{"formula": "rhombohedral ScMn3S4", "sg": "#166", "xc": "AM05", "remark": "doubtful: it includes the strain energy of another functional's geometry", "heat of formation [eV/atom]": -0.8}
{"formula": "monoclinic Au2CdGeSe3Te", "sg": "#8", "xc": "r2SCAN meta-GGA", "heat of formation [eV/atom]": -0.2}
{"formula": "trigonal Sn3S2Te4", "sg": "#156", "xc": "HSE06+D3(BJ)", "remark": "doubtful: it includes the strain energy of another functional's geometry", "heat of formation [eV/atom]": -0.2}
{"formula": "TaWIr6", "sg": "P-6m2", "xc": "DFT (PBEsol)", "heat of formation [eV/atom]": -0.5}
{"formula": "orthorhombic Sm2FeGe4", "sg": "#38", "xc": "DFT (PBEsol)", "heat of formation [eV/atom]": -0.6}
{"formula": "tetragonal Ru2CoAl3", "sg": "#123", "xc": "DFT (PBEsol)", "heat of formation [eV/atom]": -0.6}
{"formula": "tetragonal NbZn2", "sg": "#139", "xc": "DFT (PBEsol)", "heat of formation [eV/atom]": -0.1}
{"formula": "tetragonal TiZnBi", "sg": "#139", "xc": "DFT (PBEsol)", "heat of formation [eV/atom]": -0.2}
{"formula": "orthorhombic Pb2SnHgTe4", "sg": "#65", "xc": "PET-MAD-S 1.6 (machine-learned potential)", "heat of formation [eV/atom]": -0.3}
{"formula": "monoclinic Rb2AuCuTe2", "sg": "#12", "xc": "mBEEF", "heat of formation [eV/atom]": -0.8}
{"formula": "cubic NbWCo4", "sg": "#216", "xc": "DFT-LDA", "remark": "doubtful: it includes the strain energy of another functional's geometry", "heat of formation [eV/atom]": -0.1}
{"formula": "monoclinic MgSiS3", "sg": "#15", "xc": "DFT (PBEsol)", "heat of formation [eV/atom]": -0.9}
{"formula": "rhombohedral In5Ga2NSb6", "sg": "#160", "xc": "r2SCAN meta-GGA", "heat of formation [eV/atom]": -0.1}
{"formula": "rhombohedral CuAuSn6", "sg": "#148", "xc": "SevenNet-l3i5 (machine-learned potential)", "heat of formation [eV/atom]": 0.0}
{"formula": "triclinic Ga5NPAs3", "sg": "#1", "case": "ordered, space group P1, 40% unlike pairs", "xc": "DFT (PBEsol)", "remark": "doubtful: it relaxed to a cell whose proportions differ from the given one's by over 8%", "heat of formation [eV/atom]": -0.3}
{"formula": "Sc2ZnAl", "sg": "P4/mmm", "xc": "r2SCAN+D3(BJ)-ATM+SOC", "heat of formation [eV/atom]": -0.5}
{"formula": "rhombohedral Al2VCr2N5", "sg": "#160", "xc": "r2SCAN meta-GGA", "remark": "doubtful: it includes the strain energy of another functional's geometry", "heat of formation [eV/atom]": -1.1}
{"formula": "tetragonal HgAl2Po4", "sg": "#82", "xc": "r2SCAN meta-GGA", "heat of formation [eV/atom]": -0.3}
{"formula": "Sc8Te3Se9", "sg": "C2", "xc": "MACE-MPA-0 (machine-learned potential)", "heat of formation [eV/atom]": -1.6}
{"formula": "monoclinic Zr2CoNiSi2", "sg": "#12", "xc": "r2SCAN meta-GGA", "heat of formation [eV/atom]": -0.8}
{"formula": "tetragonal Hf5AlRh4", "sg": "#123", "xc": "optB88-vdW", "remark": "doubtful: it includes the strain energy of another functional's geometry", "heat of formation [eV/atom]": -0.7}
{"formula": "monoclinic Cs2HgSe2", "sg": "#12", "xc": "r2SCAN+D4", "heat of formation [eV/atom]": -1.0}
{"formula": "cubic Fe3Ge", "sg": "#223", "xc": "SCAN", "remark": "doubtful: it includes the strain energy of another functional's geometry", "heat of formation [eV/atom]": -0.1}
{"formula": "tetragonal LiTiPb2O6", "sg": "#87", "xc": "RPA@r2SCAN", "heat of formation [eV/atom]": -1.6}
{"formula": "Na2YLaTe4", "sg": "P2/m", "xc": "HSE06 hybrid DFT", "heat of formation [eV/atom]": -1.6}
{"formula": "rhombohedral BaPb2P2O8", "sg": "#160", "xc": "DFT (PBEsol)", "heat of formation [eV/atom]": -2.3}
{"formula": "Pb2SnS3", "sg": "Immm", "case": "started as Imm2", "xc": "HSE06 hybrid DFT", "heat of formation [eV/atom]": -0.5}
{"formula": "monoclinic SbGa3P2As2", "sg": "#8", "xc": "r2SCAN meta-GGA", "heat of formation [eV/atom]": -0.2}
{"formula": "monoclinic ScAlTa2O8", "sg": "#3", "xc": "r2SCAN meta-GGA", "remark": "doubtful: it includes the strain energy of another functional's geometry", "heat of formation [eV/atom]": -3.4}
{"formula": "rhombohedral ScIn2Te4", "sg": "#166", "xc": "optB88-vdW", "remark": "doubtful: it includes the strain energy of another functional's geometry", "heat of formation [eV/atom]": -0.6}
{"formula": "orthorhombic ZrNbO4", "sg": "#47", "xc": "r2SCAN+rVV10", "remark": "doubtful: it includes the strain energy of another functional's geometry", "heat of formation [eV/atom]": -3.3}
{"formula": "BeNa2F4", "sg": "I-42m", "xc": "SevenNet-0 (machine-learned potential)", "heat of formation [eV/atom]": -2.9}